{"compound": "bare cubic TaN(100), distorted", "system": "reaction MoO2Cl* → MoO2* + Cl* (further dissociation; following MoO2Cl2 → MoO2Cl* + Cl*; the grafted Mo is bonded to one N and one Ta of the surface), periodic surface cell, 1.54 nm²", "method": "r2SCAN+rVV10", "remark": "not checked against measurements; its electronic state is in doubt; other bonds change too; the ideal slab's distortion is peculiar to this cell; the starting surface has a lower form", "reaction energy [eV]": -1.00}
{"compound": "C on O's site with added H near the interface of amorphous SiO2 on β-Ga2O3(-201)", "system": "3.2 Å into the β-Ga2O3 from interface 1", "method": "HISS", "remark": "one site in one model; a metastable level in HSE06; the same calculation in HSE06 missed its lab check", "transition level above valence band of β-Ga2O3 (+2/+1) [eV]": 2.58, "transition level above valence band of β-Ga2O3 (+1/0) [eV]": 3.50}
{"compound": "TiI adsorbed on Al-terminated Al3Ti(110) precovered with 5.7 Al(CH3) per nm²", "system": "1.4 nm² cell", "method": "RPBE//rev-vdW-DF2", "remark": "the same calculation in rev-vdW-DF2 missed its lab check on clean surfaces; the layer rearranges into a lower form than its reference; the search may have missed a lower arrangement of the layer", "formation energy (against Ti(s), HI(g) and H2(g)) [eV]": -1.36, "change in adsorption energy from the clean surface (positive if weaker) [eV]": 0.13}
{"compound": "monoclinic ZrO2", "space_group": "P21/c", "system": "Hf on Zr's site next to interstitial H, charge +1, atom: Hf with 7 O at 2.07 to 2.18 Å and 1 H at 2.35 Å, part of the defect", "method": "r2SCAN ΔSCF", "remark": "such values missed their lab check, which had only other elements; the frozen core may make Hf's shifts 10 to 20% too large", "core-level Hf 4f binding-energy shift (relative to Hf on Zr's site at charge 0) [eV]": 0.31, "initial-state part of the Hf 4f shift (relative to Hf on Zr's site at charge 0) [eV]": 0.30, "final-state (screening) part of the Hf 4f shift (relative to Hf on Zr's site at charge 0) [eV]": 0.01}
{"compound": "bare AlN(10-10)", "system": "ordered monolayer of the thiol C6H6S (R-SH → RS* + H*, R = phenyl, H* on a surface anion), 3.24 molecules per nm², 1 per cell", "method": "r2SCAN+rVV10 on rev-vdW-DF2 geometries", "remark": "this kind of calculation missed its lab check; such changes were mostly too negative", "change in work function on coating (the step in the vacuum level, with no band bending) [eV]": -0.42}
{"compound": "Pt(CH₃)₂(CO)₂/N₂H₄ thermal ALD process for Pt on Pt(111)", "system": "doses: 10 Pa for 2 s then 100 Pa for 10 s, with 5 s purges", "method": "a mean-field microkinetic model on r2SCAN+rVV10//rev-vdW-DF2 (worse than guessing on published processes)", "remark": "this model missed its lab check; the model has no sink for the precursor's carbon, so any that stays limits growth; self-limited growth", "net Pt growth per cycle (300 °C) [atoms/nm²]": 6.8, "net Pt growth per cycle (400 °C) [atoms/nm²]": 7.0}
{"compound": "antipolar orthorhombic (Pbca) ZrO2 with Ge on 6.25% of the cation sites and Sn on 6.25% of the cation sites", "system": "stress-free, one quasi-random Zr28Ge2Sn2O64 cell", "method": "HSE06 on r2SCAN+rVV10 geometries", "remark": "not checked against measurements", "theoretical band gap (counting any defect levels) [eV]": 5.0}
{"compound": "F in-diffusion saddle point at the (100)-oriented Mo surface", "system": "θ_F = 1.3 atoms/nm², between the lowest energy minima in the depth ranges 0–2.15 Å and 2.15–4.3 Å", "method": "rev-vdW-DF2", "largest displacement of a host atom [Å]": 0.45, "strain energy of the host lattice [eV]": 2.35}
{"compound": "amorphous indium lanthanum oxide (In:La = 5:1 in atomic ratio) with interstitial hydrogen", "system": "+1 charge state, OH with O bonded to In×3 (2.22/2.22/2.30 Å), d(H···O) = 1.55 Å to the next O", "method": "DFT (r2SCAN)", "remark": "a learned potential made the glass; this method's wavenumbers just missed their lab check", "harmonic O-H stretch wavenumber [cm-1]": 2728, "O-H bond length [Å]": 1.015, "Bader charge of H [e]": 0.61}
{"compound": "a free-standing (110) film of 6 cation layers cut from rutile (P42/mnm) TiO2", "system": "2×1 cell, bare, doped with 1 Sr for Ti and 1 O vacancy per 38 Å² cell, dopants in the outermost cation layer", "method": "one-shot HSE06 on r2SCAN+rVV10 orbitals and geometries", "remark": "not checked against measurements; the k-mesh can miss a band edge", "ionisation energy (face near the dopants) [eV]": 7.18, "ionisation energy (far face) [eV]": 8.33}
{"compound": "the aqueous equilibrium [ReO3(OH)(H2O)] + H3PO4 ⇌ [ReO3(H2PO4)(H2O)2]", "system": "ligand, in any protonation state: phosphate", "method": "r2SCAN-D4/SMD//B3LYP-D4 with no outer waters", "remark": "not checked against measurements, and ωB97M-V/SMD's mean absolute error on binding constants is 9.3 log units", "log10 of the equilibrium constant at 25 °C": -0.1}
{"compound": "hydroxylated monoclinic HfO2(-111), with 2.3 terminal OH and 2.3 bridging OH per nm²", "system": "reaction O-H* + NbF5 → O-NbF4* + HF (first ligand exchange), 1.31 nm² cell", "method": "rev-vdW-DF2//r2SCAN+rVV10", "remark": "not checked against measurements", "reaction energy (from the separated reactants to the separated products) [eV]": -1.84, "reaction energy (from the separated reactants to the adsorbed products, before desorption) [eV]": -2.02, "desorption energy of the gaseous product [eV]": 0.17}
{"compound": "otherwise bare AlAs(110)", "system": "reaction AsH3(g) + CH3* → AsH2* + CH4(g) (exchange with a surface group; the molecule's H atom bonds to the surface group's C atom, and the rest of the molecule stays on the surface) at a surface Al atom, neighbouring As capped by H, 1.36 nm² simulation cell", "method": "rev-vdW-DF2//r2SCAN+rVV10", "remark": "not checked against measurements", "reaction energy (from the separated reactants to the separated products) [eV]": -0.74, "reaction energy (from the separated reactants to the adsorbed products, before desorption) [eV]": -0.94}
{"compound": "additional N atom in a-Ir₄₅Ta₅₅", "system": "one cell, lowest-energy site, Ta neighbor distances 2.08, 2.12, 2.18, 2.23, 2.31, 2.48 Å, no zero-point correction", "method": "RPBE on rescaled r2SCAN geometries", "remark": "not checked against measurements; a learned potential made the glass", "solution energy at the most stable site (per atom, from N2 gas) [eV]": -2.12}
{"compound": "Al", "space_group": "Fm-3m", "system": "Pᵢ diffusion", "method": "RPBE on rescaled r2SCAN geometries", "remark": "not checked against measurements; the barrier differs much at the rougher settings that chose the path", "migration barrier for diffusion in three dimensions (without zero-point energy) [eV]": 0.10, "migration barrier for diffusion in three dimensions (with zero-point energy from r2SCAN) [eV]": 0.09}
{"compound": "aqueous [Ba(C5H7O2)(H2O)7]⁺", "system": "distorted capped square antiprismatic, singlet, ligand bound by 2 carbonyl O; ligand, in any protonation state: acetylacetonate", "method": "B3LYP-D4/C-PCM with no outer waters", "highest harmonic wavenumber [cm-1]": 3848}
{"compound": "InGaZnO₄ in the amorphous state", "system": "O atom (bonded to 4 Zn; 2.86 Å from the defect) at an O vacancy with one H 4.0 Å away (charge -1; as H on metal; the missing O was bonded to 1 In, 1 Ga and 1 Zn; the metals nearest to the vacant site are Ga at 1.4 Å, In at 1.7 Å, Zn at 2.2 Å, Zn at 3.3 Å and In at 3.5 Å)", "method": "DFT (r2SCAN)", "remark": "not checked against measurements; a learned potential made the glass; metals trap two of the electrons, and in HSE06 such forms are almost never as stable as charge +1; without the cell's charged background, about 0.2 eV higher per unit of positive charge; with the core hole its sign may differ", "initial-state O 1s binding-energy shift (relative to its element's mean in the defect-free film) [eV]": 0.24, "initial-state O 1s binding-energy shift (relative to the same atom without the defect) [eV]": 0.45}
{"compound": "SiH2(NEt2)2 adsorbed on bare Pd(111)", "system": "adsorbed as the whole molecule, 0.61 per square nanometre", "method": "r2SCAN+rVV10", "remark": "at best metastable, as a reacted form is lower in r2SCAN+rVV10", "deformation energy of the surface [eV]": 0.01, "deformation energy of the adsorbate [eV]": 0.21, "interaction energy of the deformed adsorbate and surface [eV]": -1.94, "nonlocal dispersion term of the adsorption energy [eV]": -0.94}
{"compound": "amorphous SiO₂ surface with 4.1 OH groups per nm²", "system": "band of the bend of OH bonded to Hf and Si (one mode per cell) at the reacting site after the step O-H* + O-Hf(OMe)3* → (O)2Hf(OMe)2* + MeOH (earlier: Hf(OMe)4 monomer binds at O-H and loses OMe as MeOH), supercell cross-section 1.5 nm²", "method": "rev-vdW-DF2", "remark": "not checked against measurements; one small patch, and a learned potential made the glass; the product may have lower forms", "infrared intensity (per cell, field normal to the surface) [km/mol]": 27}
{"compound": "MgO", "system": "substitutional vanadium impurity at the Mg site, charge +3, atom: Mg with 6 O at 2.04 to 2.16 Å, 3.0 Å from the defect", "method": "PBEsol ΔSCF on r2SCAN geometries", "remark": "such values missed their lab check, which had only other elements; the frozen core may make Mg's shifts 10 to 20% too large", "core-level Mg 2p binding-energy shift (relative to the perfect crystal) [eV]": 1.17}
{"compound": "amorphous phase of In-Ga-Zn-O with 1:2:1 cation stoichiometry", "system": "O atom (neighbours In at 2.12 Å (which has 5 O), In at 2.18 Å (5 O), In at 2.19 Å (5 O), In at 2.23 Å (6 O); 2.71 Å from the defect) at an O vacancy (charge +2; the missing O was bonded to 2 In, 1 Ga and 1 Zn; nearest metals In at 2.3 Å, In at 2.5 Å, Ga at 2.5 Å, Zn at 2.5 Å and In at 3.3 Å)", "method": "r2SCAN ΔSCF", "remark": "not checked against measurements; a learned potential made the glass; without the cell's charged background, about 0.2 eV higher per unit of positive charge", "core-level O 1s binding-energy shift (relative to its element's mean in the defect-free film) [eV]": 0.27}
{"compound": "monoclinic Ga₂O₃", "system": "(Be_Ga + C_O) complex, most stable geometry for each charge state", "method": "hybrid DFT (HSE06)", "remark": "the pair may not be bound; not checked against measurements", "change in formation energy at a hydrostatic volume change of -1.5% (charge -1, Fermi level at the valence band top) [meV]": -18, "change in formation energy at a hydrostatic volume change of +1.5% (charge -1, Fermi level at the valence band top) [meV]": 13, "change in formation energy at -2% biaxial strain in the (001) plane (charge -1, Fermi level at the valence band top) [meV]": 322, "change in formation energy at +2% biaxial strain in the (001) plane (charge -1, Fermi level at the valence band top) [meV]": -405, "change in formation energy at -1% strain under uniaxial stress along [100] (charge -1, Fermi level at the valence band top) [meV]": 82, "change in formation energy at +1% strain under uniaxial stress along [100] (charge -1, Fermi level at the valence band top) [meV]": -79}
{"compound": "bare TiN(100)", "system": "Cl atom (bonded to Ge, and to Ti of the surface; one of 4 alike) of intact adsorbed GeCl4, coverage 0.86 per nm²", "method": "PBEsol ΔSCF on r2SCAN+rVV10 geometries", "remark": "its lab check passed, but had no case like this; partly dissociated, with a bond stretched by over 18%", "core-level Cl 2p3/2 binding energy (from the Fermi level, calibrated to one measured line) [eV]": 198.81}
{"compound": "the reaction AlH3(N(CH3)3)* → AlH3* + N(CH3)3* on Al/Co-terminated CoAl(110) precovered with 3.3 CH2CHCH2 per nm²", "system": "0.91 nm² cell", "method": "RPBE//rev-vdW-DF2", "remark": "the clean surface was searched harder than the layer; only an estimate, as no saddle converged; the top lies below the separated reactants or products", "energy of the transition state less that on the clean surface, both relative to the gas [eV]": 0.52}